Calculated properties

Formula	Case	Functional	Remark	out-of-plane polar cation–anion displacement in cation layer 8 [Å]
polar Pca2_1 ZrO$_{2}$(001) slab between the Ti faces of two TiN(111) electrodes shorted together	8 cation planes thick, rock-salt TiN strained to fit the film, abrupt single-domain model, polarization counted from cubic fluorite, with 1 O added for each outermost cation at its top interface, polarized toward the top interface, planes counted from the interface that the polarization points away from	r²SCAN+rVV10	not checked against measurements	0.12